Computed values

Compound  Symmetry  System  Method  Remark  Smallest-magnitude principal value of the ²⁷Al hyperfine tensor [MHz]  Aluminum-27 A-tensor principal value ranked second by magnitude [MHz]  Largest-magnitude principal value of the ²⁷Al hyperfine tensor [MHz]
wurtzite AlN  P63mc  Sr on Al's site, charge +1, spin 1, about Cs symmetry, nucleus: Al with 4 N at 1.85 to 1.94 Å, 1.94 Å from the atom with the most spin, mean of 2 alike  DFT-HSE06  the isotropic part lacks core polarization  -9.34  -10.4  -10.7
α-Al2O3  R-3c  Ga on Al's site next to interstitial O, charge +1, spin 1/2, about C1 symmetry, nucleus: Al with 6 O at 1.80 to 2.03 Å, 2.77 Å from the atom with the most spin  DFT-HSE06  the isotropic part lacks core polarization  -0.16  -0.36  3.57